{"compound": "one H2S molecule on free-standing pristine hexagonal bilayer SiO2", "method": "HSE06-D3(BJ) on r2SCAN+rVV10 geometries", "remark": "r2SCAN+rVV10 missed its lab check on the few such cases measured", "physical adsorption energy (negative = energetically favorable) [eV]": -0.208, "energy of the local minimum inside the opening referenced to the gas-phase species [eV]": 0.383}
{"compound": "one CO molecule on freestanding O-doped porous monolayer h-BN (one N and the three adjacent atoms removed, O substituting for the 6 rim atoms)", "method": "HSE06-D3(BJ) on r2SCAN+rVV10 geometries", "remark": "r2SCAN+rVV10 missed its lab check on the few such cases measured", "physical adsorption energy (negative = energetically favorable) [eV]": -0.156}
{"compound": "AlMe3 adsorbed on amorphous Al2O3 with 7.2 OH per nm²", "system": "molecular adsorbate, areal density 0.90 nm⁻²", "method": "ωB97M-V//r2SCAN+rVV10", "remark": "not checked against measurements; one small patch, and a learned potential made the glass; the surface is metastable, as it has a lower form; at best metastable, as a reacted form is lower in r2SCAN+rVV10; a bond of the surface opens", "Ead with ½ E(Al2Me6) as the gas-phase reference [eV]": -1.41}
{"compound": "GaAs (001) (clean, c(4x4) beta reconstruction)", "system": "reaction P2(g) → P2* (adsorption of a growth species), surface cell area 1.28 nm²", "method": "ωB97M-V//r2SCAN+rVV10", "remark": "not checked against measurements; a bond of the slab itself opens; includes a rearrangement of the surface", "adsorption energy E_ads (negative if bound) [eV]": -0.27}
{"compound": "atomic H on the stepped Ir(211) surface", "system": "lowest-energy site at a coverage of 1.4 H/nm²", "method": "RPBE on rescaled rev-vdW-DF2 geometries", "remark": "the same calculation in rev-vdW-DF2 missed its lab check on pure metals", "chemisorption energy of hydrogen (reference: 0.5 H2 gas, exothermic negative) [eV]": -0.63}
{"compound": "AlMe2Cl adsorbed on GaN(0001), with OH on three in four of the top Ga atoms and H2O on the rest", "system": "molecular adsorbate, areal density 0.95 nm⁻²", "method": "r2SCAN+rVV10 in VASP", "remark": "not checked against measurements; the slab has an unscreened polarization field; the surface is metastable, as it has a lower form", "adsorption energy referenced to half a gas-phase [AlMe2Cl]2 molecule [eV]": -1.06}
{"compound": "atomic H on the stepped Mo(321) surface", "system": "1.8 H atoms/nm², most stable site", "method": "BEEF-vdW on rescaled rev-vdW-DF2 geometries", "remark": "the same calculation in rev-vdW-DF2 missed its lab check on pure metals", "chemisorption energy of hydrogen (reference: 0.5 H2 gas, exothermic negative) [eV]": -0.65}
{"compound": "Si adatom on Ru(10-10)", "system": "lowest-energy site at a coverage of 1.4 Si/nm²", "method": "rev-vdW-DF2", "remark": "this method missed its lab check on pure metals", "adsorption energy (Si taken from solid Si, negative if exothermic) [eV]": -1.52}
{"compound": "atomic Si on the Al-terminated θ-CuAl2(001) surface", "system": "lowest-energy site at a coverage of 1.4 Si/nm²", "method": "BEEF-vdW on rescaled rev-vdW-DF2 geometries", "remark": "the same calculation in rev-vdW-DF2 missed its lab check on pure metals", "adsorption energy (Si taken from solid Si, negative if exothermic) [eV]": 0.04}
{"compound": "AlCl3 on an AlN(0001) slab with NH2 on three out of four top Al atoms and NH3 on the others", "system": "molecular adsorbate, areal density 1.00 nm⁻²", "method": "RPBE-D3//r2SCAN+rVV10", "remark": "not checked against measurements; the slab has an unscreened polarization field", "adsorption energy relative to ½ Al2Cl6 [eV]": -1.62}
{"compound": "single Ar atom on a freestanding h-BN monolayer with one B vacancy", "method": "HSE06-D3(BJ) on r2SCAN+rVV10 geometries", "remark": "r2SCAN+rVV10 missed its lab check on the few such cases measured", "physical adsorption energy (negative = energetically favorable) [eV]": -0.090}
{"compound": "atomic N on the Ta(110) surface", "system": "1.6 N atoms/nm², most stable site", "method": "r2SCAN+rVV10 on rescaled rev-vdW-DF2 geometries", "remark": "the same calculation in rev-vdW-DF2 missed its lab check on pure metals", "energy change on dissociating gaseous NH3 into one N adatom and 3/2 H2(g) (negative if energy is released) [eV]": -2.33}